Simulation summary

- Ru thermal ALD on a substrate of Ru(0001) (pulse sequence: Ru(1,5-COD)(CO)3, O3, H2), doses: 10 Pa for 2 s then 100 Pa for 10 s then 100 Pa for 10 s, with 5 s purges, cod: 1,5-cyclooctadiene: a mean-field microkinetic model on optB88-vdW//rev-vdW-DF2 (worse than guessing on published processes) (remark: this model missed its lab check; the model has no sink for the precursor's carbon, so any that stays limits growth; no growth of Ru, with solid RuO2 favoured; that may be false, as this functional puts deposition too far uphill) net Ru growth per cycle (100 °C) 0.00 atoms/nm²